Formula & Space group & Functional & Remark & Result \\
\hline
BaCuPTe$_{4}$ & I$\bar{4}$ & DFT (r2SCAN) & doubtful & speed of sound (shear waves, polycrystal) 1.290 km s⁻¹ \\
FrTlMnF5 & Pmmm & DFT (r2SCAN) & - & speed of sound (shear waves, polycrystal) 1.436 km s⁻¹; Debye temperature Θ$_{D}$ from the average sound velocity 173.9 K \\
SrMgNiPdSi2 & P21/m & PET-OMat-S (machine-learned potential) & - & speed of sound (shear waves, polycrystal) 2.876 km s⁻¹; Debye temperature Θ$_{D}$ from the average sound velocity 359.1 K \\
intermetallic Sr$_{2}$Ir & I4/mcm & DFT (LDA) & - & speed of sound (shear waves, polycrystal) 1.783 km s⁻¹; Debye temperature Θ$_{D}$ from the average sound velocity 196.5 K \\
intermetallic MnCo$_{2}$Al$_{3}$ & P4/mmm & DFT (PBEsol) & - & speed of sound (shear waves, polycrystal) 4.241 km s⁻¹; Debye temperature Θ$_{D}$ from the average sound velocity 617.9 K \\
yttrium scandium gallium nitride Y$_{2}$ScGaN$_{4}$ & Cmmm & DFT (PBEsol) & - & speed of sound (shear waves, polycrystal) 4.261 km s⁻¹; Debye temperature Θ$_{D}$ from the average sound velocity 604.2 K \\
intermetallic Ba$_{5}$Mg & P4/mmm & hybrid DFT (HSE06) & - & speed of sound (shear waves, polycrystal) 1.418 km s⁻¹; Debye temperature Θ$_{D}$ from the average sound velocity 119.6 K \\
Hf$_{2}$ZrGeO$_{8}$ & Cmmm & DFT (PBEsol) & - & speed of sound (shear waves, polycrystal) 3.737 km s⁻¹; Debye temperature Θ$_{D}$ from the average sound velocity 547.0 K \\